First-principles data

Calculations on the ordered Sr0.75Ca0.25S(110) surface (space group P4/mmm) (thickness t = 14.7 Å) with AM05 yield a conduction band minimum below the vacuum level of 1.6 eV.